First-principles data

compound & space group & case & theory & remark & result \\
\hline
anatase TiO$_2$ & - & vacancy on the Ti sublattice, M$_{tot}$ = 2 μ_B at q = 0, M$_{tot}$ = 1 μ_B at q = -1, metastable state at q = 0 & DD-r2SCAN & one charge is never the lowest (negative U); from an extrapolated curve; such values missed their lab check & Franck–Condon relaxation energy in charge state 0 after a vertical transition from charge state -1 1.34 eV \\
MgO & - & Os substituting for Mg, M$_{tot}$ = 3 μ_B at q = +3, M$_{tot}$ = 2 μ_B at q = +2 & r²SCAN & such values missed their lab check & Franck–Condon relaxation energy in charge state +3 after a vertical transition from charge state +2 1.05 eV; Huang–Rhys factor S for relaxation in charge state +3 from the geometry of charge state +2 13; effective phonon energy ħΩ in charge state +3, along the +3/+2 configuration coordinate 74 meV; Franck–Condon relaxation energy in charge state +2 after a vertical transition from charge state +3 1.07 eV; Huang–Rhys factor S for relaxation in charge state +2 from the geometry of charge state +3 14; effective phonon energy ħΩ in charge state +2, along the +3/+2 configuration coordinate 73 meV \\
β-Ga$_2$O$_3$ & No. 12 & Hf substituting for Ga neighboring a vacancy on the Ga sublattice, at Ga sites with 4 O neighbors (average 1.84 Å) and 4 O neighbors (average 1.84 Å), spin moment 2 μB in the +2 charge state and 1 μB in the +1 charge state & HISS & one charge is never the lowest (negative U); the pair isn't bound at some charges; such values missed their lab check & Franck–Condon relaxation energy in charge state +2 after a vertical transition from charge state +1 1.72 eV; Franck–Condon relaxation energy in charge state +1 after a vertical transition from charge state +2 2.75 eV \\
monoclinic ZrO2 & P21/c & Sr on Zr's site, net spin 1 μB at charge +1 and 0 μB at charge 0 & HSE & the same atoms are lower as another defect; from an extrapolated curve; such values missed their lab check & Franck–Condon relaxation energy in charge state +1 after a vertical transition from charge state 0 1.25 eV; Huang–Rhys factor S for relaxation in charge state +1 from the geometry of charge state 0 38 \\
ZnO & - & As substituting for O, M$_{tot}$ = 1 μ_B at q = 0, M$_{tot}$ = 0 μ_B at q = -1 & HISS & such values missed their lab check & Franck–Condon relaxation energy in charge state 0 after a vertical transition from charge state -1 0.70 eV; Huang–Rhys factor S for relaxation in charge state 0 from the geometry of charge state -1 20; effective phonon energy ħΩ in charge state 0, along the 0/-1 configuration coordinate 29 meV; Franck–Condon relaxation energy in charge state -1 after a vertical transition from charge state 0 0.73 eV; Huang–Rhys factor S for relaxation in charge state -1 from the geometry of charge state 0 20; effective phonon energy ħΩ in charge state -1, along the 0/-1 configuration coordinate 31 meV \\
alpha-Al2O3 & R-3c & interstitial W, net spin 2 μB at charge +2 and 1 μB at charge +1 & r²SCAN & such values missed their lab check & Franck–Condon relaxation energy in charge state +2 after a vertical transition from charge state +1 1.10 eV; Huang–Rhys factor S for relaxation in charge state +2 from the geometry of charge state +1 13; effective phonon energy ħΩ in charge state +2, along the +2/+1 configuration coordinate 75 meV; Franck–Condon relaxation energy in charge state +1 after a vertical transition from charge state +2 1.09 eV; Huang–Rhys factor S for relaxation in charge state +1 from the geometry of charge state +2 13; effective phonon energy ħΩ in charge state +1, along the +2/+1 configuration coordinate 74 meV \\
C & Fd-3m & Ag on C's site, net spin 1 μB at charge +2 and 2 μB at charge +1 & HSE & the spin is unsure; such values missed their lab check & Franck–Condon relaxation energy in charge state +2 after a vertical transition from charge state +1 0.18 eV; Huang–Rhys factor S for relaxation in charge state +2 from the geometry of charge state +1 5.4; effective phonon energy ħΩ in charge state +2, along the +2/+1 configuration coordinate 33 meV; Franck–Condon relaxation energy in charge state +1 after a vertical transition from charge state +2 0.18 eV; Huang–Rhys factor S for relaxation in charge state +1 from the geometry of charge state +2 5.3; effective phonon energy ħΩ in charge state +1, along the +2/+1 configuration coordinate 33 meV \\
ordered Hf$_{0.5}$Zr$_{0.5}$O$_2$ & No. 7 & W substituting for Hf neighboring interstitial H, M$_{tot}$ = 2 μ_B at q = -1, M$_{tot}$ = 1 μ_B at q = -2, metastable state at q = -1 & HSE & such values missed their lab check & Franck–Condon relaxation energy in charge state -1 after a vertical transition from charge state -2 1.20 eV; Huang–Rhys factor S for relaxation in charge state -1 from the geometry of charge state -2 48; effective phonon energy ħΩ in charge state -1, along the -1/-2 configuration coordinate 20 meV; Franck–Condon relaxation energy in charge state -2 after a vertical transition from charge state -1 1.19 eV; Huang–Rhys factor S for relaxation in charge state -2 from the geometry of charge state -1 40; effective phonon energy ħΩ in charge state -2, along the -1/-2 configuration coordinate 24 meV \\
4H-SiC & - & N substituting for C neighboring O substituting for C, one C(h) and one C(k) site, total magnetic moment 0 μB in charge state +1 and 1 μB in charge state 0, metastable configuration for charge +1 & r²SCAN & one charge is never the lowest (negative U); such values missed their lab check & Franck–Condon relaxation energy in charge state +1 after a vertical transition from charge state 0 0.91 eV; Huang–Rhys factor S for relaxation in charge state +1 from the geometry of charge state 0 20; effective phonon energy ħΩ in charge state +1, along the +1/0 configuration coordinate 42 meV; effective phonon energy ħΩ in charge state 0, along the +1/0 configuration coordinate 33 meV; full width at half maximum of the emission band at 0 K for hole capture at charge 0 0.35 eV \\
diamond cubic Si & Fd-3m & Pt on Si's site next to interstitial F, net spin 0 μB at charge +1 and 1 μB at charge 0, in a metastable form at charge +1 & HSE & such values missed their lab check & Franck–Condon relaxation energy in charge state +1 after a vertical transition from charge state 0 0.12 eV; Huang–Rhys factor S for relaxation in charge state +1 from the geometry of charge state 0 6.1; effective phonon energy ħΩ in charge state +1, along the +1/0 configuration coordinate 20 meV; Franck–Condon relaxation energy in charge state 0 after a vertical transition from charge state +1 0.12 eV; Huang–Rhys factor S for relaxation in charge state 0 from the geometry of charge state +1 6.1; effective phonon energy ħΩ in charge state 0, along the +1/0 configuration coordinate 19 meV \\
AlN & - & Ir substituting for Al, M$_{tot}$ = 1 μ_B at q = +1, M$_{tot}$ = 2 μ_B at q = 0 & r²SCAN & such values missed their lab check & Franck–Condon relaxation energy in charge state +1 after a vertical transition from charge state 0 0.65 eV; Huang–Rhys factor S for relaxation in charge state +1 from the geometry of charge state 0 12; effective phonon energy ħΩ in charge state +1, along the +1/0 configuration coordinate 44 meV; Franck–Condon relaxation energy in charge state 0 after a vertical transition from charge state +1 0.68 eV; Huang–Rhys factor S for relaxation in charge state 0 from the geometry of charge state +1 13; effective phonon energy ħΩ in charge state 0, along the +1/0 configuration coordinate 44 meV \\
GaP & - & Sb substituting for Ga, M$_{tot}$ = 0 μ_B at q = 0, M$_{tot}$ = 1 μ_B at q = -1 & HSE & such values missed their lab check & Franck–Condon relaxation energy in charge state 0 after a vertical transition from charge state -1 0.27 eV; Huang–Rhys factor S for relaxation in charge state 0 from the geometry of charge state -1 18; effective phonon energy ħΩ in charge state 0, along the 0/-1 configuration coordinate 14 meV; effective phonon energy ħΩ in charge state -1, along the 0/-1 configuration coordinate 10 meV; full width at half maximum of the emission band at 0 K for hole capture at charge -1 0.11 eV \\
low quartz (SiO$_2$) & - & C substituting for Si neighboring Ge substituting for Si, M$_{tot}$ = 1 μ_B at q = -1, M$_{tot}$ = 0 μ_B at q = -2 & HISS & one charge is never the lowest (negative U); the same atoms are lower as another defect; such values missed their lab check & Franck–Condon relaxation energy in charge state -1 after a vertical transition from charge state -2 1.97 eV; Huang–Rhys factor S for relaxation in charge state -1 from the geometry of charge state -2 61; effective phonon energy ħΩ in charge state -1, along the -1/-2 configuration coordinate 28 meV; Franck–Condon relaxation energy in charge state -2 after a vertical transition from charge state -1 2.07 eV; Huang–Rhys factor S for relaxation in charge state -2 from the geometry of charge state -1 70; effective phonon energy ħΩ in charge state -2, along the -1/-2 configuration coordinate 26 meV \\
InGaZnO$_4$ & No. 10 & N substituting for O neighboring a vacancy on the Zn sublattice, cations ordered, O site, first shell of 2 Ga + 2 Zn with mean distance 2.03 Å, m$_{tot}$ = 0 μB at q = -1 and 1 μB at q = -2, metastable (not lowest-energy) state at q = -1 & HSE & one charge is never the lowest (negative U); a lower electronic state was found; such values missed their lab check & Franck–Condon relaxation energy in charge state -1 after a vertical transition from charge state -2 0.69 eV; Huang–Rhys factor S for relaxation in charge state -1 from the geometry of charge state -2 18; effective phonon energy ħΩ in charge state -1, along the -1/-2 configuration coordinate 29 meV; Franck–Condon relaxation energy in charge state -2 after a vertical transition from charge state -1 0.82 eV; Huang–Rhys factor S for relaxation in charge state -2 from the geometry of charge state -1 21; effective phonon energy ħΩ in charge state -2, along the -1/-2 configuration coordinate 32 meV \\
alpha-quartz GeO$_2$ & - & B substituting for Ge, M$_{tot}$ = 1 μ_B at q = 0, M$_{tot}$ = 0 μ_B at q = -1 & HISS & such values missed their lab check & Franck–Condon relaxation energy in charge state 0 after a vertical transition from charge state -1 1.60 eV; Franck–Condon relaxation energy in charge state -1 after a vertical transition from charge state 0 2.39 eV \\
m-HfO$_2$ & - & vacancy on the O sublattice neighboring interstitial H, oxygen site having 3 hafnium neighbours, mean distance 2.08 Å, excess of spin-up over spin-down worth 1 μB at charge +2 and 0 μB at charge +1, charge +1 relaxed to a metastable form & HISS & one charge is never the lowest (negative U); the pair isn't bound at some charges; such values missed their lab check & Franck–Condon relaxation energy in charge state +2 after a vertical transition from charge state +1 1.14 eV; Huang–Rhys factor S for relaxation in charge state +2 from the geometry of charge state +1 37; effective phonon energy ħΩ in charge state +2, along the +2/+1 configuration coordinate 25 meV; Franck–Condon relaxation energy in charge state +1 after a vertical transition from charge state +2 1.07 eV; Huang–Rhys factor S for relaxation in charge state +1 from the geometry of charge state +2 36; effective phonon energy ħΩ in charge state +1, along the +2/+1 configuration coordinate 24 meV \\
GaN & - & Ca substituting for Ga neighboring Si substituting for Ga, M$_{tot}$ = 1 μ_B at q = +1, M$_{tot}$ = 0 μ_B at q = 0 & HISS & such values missed their lab check & Franck–Condon relaxation energy in charge state +1 after a vertical transition from charge state 0 0.70 eV; Huang–Rhys factor S for relaxation in charge state +1 from the geometry of charge state 0 18; effective phonon energy ħΩ in charge state +1, along the +1/0 configuration coordinate 34 meV; Franck–Condon relaxation energy in charge state 0 after a vertical transition from charge state +1 0.76 eV; Huang–Rhys factor S for relaxation in charge state 0 from the geometry of charge state +1 18; effective phonon energy ħΩ in charge state 0, along the +1/0 configuration coordinate 37 meV \\
bixbyite In2O3 & Ia-3 & Ga on In's site next to a vacancy of In, on the In site with 6 O neighbours at a mean 2.18 Å and the In site with 6 O neighbours at a mean 2.19 Å, net spin 1 μB at charge -2 and 0 μB at charge -3, in a metastable form at charge -2 & HISS & one charge is never the lowest (negative U); such values missed their lab check & Franck–Condon relaxation energy in charge state -2 after a vertical transition from charge state -3 1.25 eV; Huang–Rhys factor S for relaxation in charge state -2 from the geometry of charge state -3 39; effective phonon energy ħΩ in charge state -2, along the -2/-3 configuration coordinate 29 meV; Franck–Condon relaxation energy in charge state -3 after a vertical transition from charge state -2 1.34 eV; Huang–Rhys factor S for relaxation in charge state -3 from the geometry of charge state -2 37; effective phonon energy ħΩ in charge state -3, along the -2/-3 configuration coordinate 33 meV \\
hexagonal La$_2$O$_3$ & - & Ni substituting for La, M$_{tot}$ = 3 μ_B at q = 0, M$_{tot}$ = 2 μ_B at q = -1 & HSE & such values missed their lab check & Franck–Condon relaxation energy in charge state 0 after a vertical transition from charge state -1 1.30 eV; Huang–Rhys factor S for relaxation in charge state 0 from the geometry of charge state -1 29; effective phonon energy ħΩ in charge state 0, along the 0/-1 configuration coordinate 41 meV; Franck–Condon relaxation energy in charge state -1 after a vertical transition from charge state 0 1.35 eV; Huang–Rhys factor S for relaxation in charge state -1 from the geometry of charge state 0 33; effective phonon energy ħΩ in charge state -1, along the 0/-1 configuration coordinate 37 meV \\
beta-Si$_3$N$_4$ & No. 176 & C substituting for N neighboring a vacancy on the N sublattice, at N sites with 3 Si neighbors (average 1.74 Å) and 3 Si neighbors (average 1.74 Å), spin moment 0 μB in the -2 charge state and 1 μB in the -3 charge state & HSE & the pair isn't bound at some charges; such values missed their lab check & Franck–Condon relaxation energy in charge state -2 after a vertical transition from charge state -3 0.90 eV; Huang–Rhys factor S for relaxation in charge state -2 from the geometry of charge state -3 15; effective phonon energy ħΩ in charge state -2, along the -2/-3 configuration coordinate 54 meV; Franck–Condon relaxation energy in charge state -3 after a vertical transition from charge state -2 0.79 eV; Huang–Rhys factor S for relaxation in charge state -3 from the geometry of charge state -2 13; effective phonon energy ħΩ in charge state -3, along the -2/-3 configuration coordinate 50 meV \\
ZrSiO4 & I41/amd & vacancy of Si, net spin 1 μB at charge -1 and 0 μB at charge -2, in a metastable form at charge -1 & HSE & one charge is never the lowest (negative U); such values missed their lab check & Franck–Condon relaxation energy in charge state -1 after a vertical transition from charge state -2 1.74 eV; Huang–Rhys factor S for relaxation in charge state -1 from the geometry of charge state -2 57; effective phonon energy ħΩ in charge state -1, along the -1/-2 configuration coordinate 27 meV; Franck–Condon relaxation energy in charge state -2 after a vertical transition from charge state -1 1.80 eV; Huang–Rhys factor S for relaxation in charge state -2 from the geometry of charge state -1 44; effective phonon energy ħΩ in charge state -2, along the -1/-2 configuration coordinate 37 meV \\
GaAs & - & antisite As on the Ga sublattice neighboring interstitial H, M$_{tot}$ = 1 μ_B at q = 0, M$_{tot}$ = 0 μ_B at q = -1 & HSE & one charge is never the lowest (negative U); such values missed their lab check & Franck–Condon relaxation energy in charge state 0 after a vertical transition from charge state -1 0.11 eV; Huang–Rhys factor S for relaxation in charge state 0 from the geometry of charge state -1 5.0; effective phonon energy ħΩ in charge state 0, along the 0/-1 configuration coordinate 20 meV; Franck–Condon relaxation energy in charge state -1 after a vertical transition from charge state 0 0.11 eV; Huang–Rhys factor S for relaxation in charge state -1 from the geometry of charge state 0 5.1; effective phonon energy ħΩ in charge state -1, along the 0/-1 configuration coordinate 20 meV \\
cubic BAs & F-43m & Bi on B's site, net spin 1 μB at charge +1 and 0 μB at charge 0 & HSE & such values missed their lab check & Franck–Condon relaxation energy in charge state +1 after a vertical transition from charge state 0 0.24 eV; Huang–Rhys factor S for relaxation in charge state +1 from the geometry of charge state 0 26; effective phonon energy ħΩ in charge state +1, along the +1/0 configuration coordinate 9 meV; Franck–Condon relaxation energy in charge state 0 after a vertical transition from charge state +1 0.10 eV; Huang–Rhys factor S for relaxation in charge state 0 from the geometry of charge state +1 11; effective phonon energy ħΩ in charge state 0, along the +1/0 configuration coordinate 9 meV \\
rutile SnO$_2$ & - & Re substituting for Sn, M$_{tot}$ = 1 μ_B at q = +2, M$_{tot}$ = 2 μ_B at q = +1 & HISS & such values missed their lab check & Franck–Condon relaxation energy in charge state +2 after a vertical transition from charge state +1 0.98 eV; Huang–Rhys factor S for relaxation in charge state +2 from the geometry of charge state +1 17; effective phonon energy ħΩ in charge state +2, along the +2/+1 configuration coordinate 52 meV; Franck–Condon relaxation energy in charge state +1 after a vertical transition from charge state +2 0.94 eV; Huang–Rhys factor S for relaxation in charge state +1 from the geometry of charge state +2 17; effective phonon energy ħΩ in charge state +1, along the +2/+1 configuration coordinate 51 meV \\